Calculated properties

crystal; case; method; remark; result
m-hafnia; tantalum-carbon pair (Ta_Hf–C_O), charge -2, spin 1/2, on the O site with 4 Hf at a mean 2.20 Å, about C1 symmetry, nucleus: Hf with 7 O at 2.05 to 2.27 Å, 3.4 Å from the atom with the most spin; DFT-HSE06; "hardly checked against measurements for such a metal; the isotropic part lacks core polarization"; "principal ¹⁷⁷Hf hyperfine value (smallest in size) 7.94 MHz; principal ¹⁷⁷Hf hyperfine value (middle in size) 8.70 MHz; principal ¹⁷⁷Hf hyperfine value (largest in size) 8.86 MHz"
hydroxylated α-cristobalite SiO2(101) (single silanols, 4.9 OH/nm²); "band of the rock of CH3 bonded to Si (the 2nd highest in wavenumber of 3 such; one mode per cell) at the reacting site after the step O-H* + SiMe3(OEt) → O-SiMe2(OEt)* + CH4, lateral cell size 1.6 nm²"; DFT-PBEsol; "not checked against measurements; the product may have lower forms"; infrared intensity (per cell, field normal to the surface) 0.0 km/mol